At the r2SCAN level, a substitutional Ge impurity at the Al site (site 2 of 2) in Al3 Ni1 Ti12 [No. 123] (1 in 6) shows a lattice constant a of 4.000 Å, a lattice constant c of 16.06 Å, a mean distance from the doped site to its 12 nearest neighbours of 2.834 Å and a change in volume per atom of -0.531 %.
According to r2SCAN, a substitutional Mo impurity at the W site in Co2 Si2 W1 [No. 139] (1 in 5) has a lattice constant a of 3.514 Å, a lattice constant c of 9.827 Å, a mean distance from the doped site to its 16 nearest neighbours of 2.883 Å and a change in volume per atom of 0.164 %.
At the HSE06 level, At4 Ba4 Pb1 [No. 12] shows a lattice constant a of 17.33 Å, a lattice constant b of 5.180 Å, a lattice constant c of 12.43 Å, a density of 5.452 g/cm³, a mean distance to the nearest neighbour of 3.517 Å and a β of the conventional cell of 119.4 °.
According to r2SCAN, a substitutional Pd impurity at the Zn site in chalcopyrite ZnGeAs$_2$ (12.5% Pd) has a lattice constant a of 5.671 Å, a lattice constant c of 11.23 Å, a mean distance from the doped site to its 4 nearest neighbours of 2.424 Å and a change in volume per atom of 0.089 %.